{"formula": "orthorhombic CaMgIn(001) surface", "sg": "Pnma", "case": "4.4 Å thick film", "xc": "PBEsol", "density of states within about 0.2 eV of the Fermi energy [states/eV per atom]": 1.192}
{"formula": "tetragonal Fe₄Pd₄Ni(001) surface", "sg": "I4/mmm", "case": "5.4 Å thick film", "xc": "r²SCAN+rVV10", "remark": "doubtful: it includes the strain energy of another functional's geometry", "surface formation energy [J/m2]": 2.30}
{"formula": "orthorhombic Pb₆Sn₂Se₃Te₅", "sg": "Amm2", "case": "Se_Pb⁰ (next to 5 Se and 1 Te), 32-atom supercell, referenced to the pure elements", "xc": "HSE06", "remark": "doubtful: it includes the strain energy of another functional's geometry", "defect formation energy [eV]": 2.67}
{"formula": "Cu2CdGeS2Te2", "sg": "Fmm2", "case": "neutral Ge-on-Te antisite, 32-atom cell, from the pure elements", "xc": "PET-OMAD-S (machine-learned potential)", "defect formation energy [eV]": 1.18}
{"formula": "tetragonal RbKMgH₄", "sg": "I4mm", "case": "V_Mg⁰, 63-atom host supercell", "xc": "PBEsol", "M_tot per cell [μ_B]": 1.997, "max. atomic spin moment ms [μ_B]": 0.237}
{"formula": "trigonal NiAgCu₄(112̄0) surface", "sg": "P3̄m1", "case": "7.8 Å thick film", "xc": "HSE06", "remark": "doubtful: it includes the strain energy of another functional's geometry", "surface formation energy [J/m2]": 1.18}
{"formula": "trigonal VPt₃Te₈", "sg": "P3̄m1", "case": "Vac_Pt⁰ (site 2 of 2), 36-atom host supercell", "xc": "TASK", "density of states within about 0.4 eV of the Fermi energy [states/eV per atom]": 0.534, "spin polarization ratio near the Fermi energy [%]": 31.09, "M_tot per cell [μ_B]": 5.137, "max. atomic spin moment ms [μ_B]": 2.379}
{"formula": "hexagonal CaZnGe(101̄0) surface", "sg": "P6̄2m", "case": "11.9 Å thick film", "xc": "BEEF-vdW", "WF [eV]": 2.97}
{"formula": "Y2IrGe", "sg": "P21/m", "case": "(100) surface, 10.7 Å film", "xc": "optPBE-vdW", "density of states within about 0.2 eV of the Fermi energy [states/eV per atom]": 0.842}
{"formula": "trigonal In₄N₃As", "sg": "P3m1", "case": "V_In⁰ (site 2 of 4), 32-atom supercell, referenced to the pure elements", "xc": "r²SCAN+D4", "remark": "doubtful", "defect formation energy [eV]": 3.73}
{"formula": "orthorhombic Sc₂SbSe", "sg": "Pnma", "case": "Sn_Sb, 1/8 substitution", "xc": "SG4", "remark": "doubtful: it includes the strain energy of another functional's geometry", "substitution energy [eV]": 0.67}
{"formula": "rhombohedral SnGe₄S₂Se₃", "sg": "R3m", "xc": "PBEsol", "average volume per atom [Å^3/atom]": 21.7}